DFT-r2SCAN gives the 11 O atoms (those within 4 Å of the defect) at an O vacancy (charge +2; the missing O was bonded to 2 In, 1 Ga and 1 Zn; nearest metals Ga at 2.1 Å, In at 2.4 Å, Zn at 2.6 Å, In at 2.8 Å and Zn at 3.2 Å) in amorphous-phase InGaZnO4 (remark: not checked against measurements; a learned potential made the glass; includes a lasting rearrangement of the glass; without the cell's charged background, about 0.2 eV higher per unit of positive charge) a site-averaged initial-state O 1s CLBE shift relative to the same sites without the defect of 0.18 eV.